Calculated properties

According to r2SCAN, CsLaMo2O8 in P4/nnc (remark: with a line 89% as strong at 328 cm⁻¹) has a strongest Raman line between 120 and 400 cm⁻¹ of 314 cm⁻¹.